Bi2Sb2SeSTe4 (space group P2/m) by DFT-LDA -> energy of mixing from BiSbSeTe2 and BiSbSTe2 in the P2/m structure 3.328 meV/atom, shear modulus (Hill average) 23.98 GPa, Young's modulus (Hill average) 59.85 GPa, highest zone-centre vibration of the computed cell 182.9 cm⁻¹, Poisson's ratio (Hill average) 0.248